Computed values

r2SCAN+rVV10 run on amorphous SiO2 with a surface OH concentration of 4.1 × 10¹⁴ cm⁻², etch step (*O)SiF3 + H2(g) → *OH + SiHF3(g) (H2 breaking the last Si-O back bond; once the site has reacted with 2 HF), scission of the 1.60 Å bond at the Si with starting bonds Si-F 1.56, 1.57, 1.57 Å and Si-O 1.60 Å, in-plane cell area 1.45 nm² (remark: one patch of a glass that a learned potential made; one site of one small amorphous model; the surface is metastable, as it has a lower form) finished: bond length d_O–H in the product for the bond formed in the reaction = 0.97 Å
HSE06-D3(BJ)//r2SCAN+rVV10 with a ωB97M-V cluster correction run on (111) surface of silicon with every outermost atom terminated by a single fluorine atom, etch step (*Si)3SiF + H2O(g) → (*Si)3Si(OH) + HF(g) (H2O replacing F), computational cell spanning 1.15 nm² in the surface plane (remark: not checked against measurements) finished: energy change on adsorption of the intact reactant (negative if bound) = -0.22 eV, reaction energy from separated reactants to separated products = 0.25 eV, ΔE (separated reactants → adsorbed products) = 0.08 eV, desorption energy E_des of the volatile product = 0.17 eV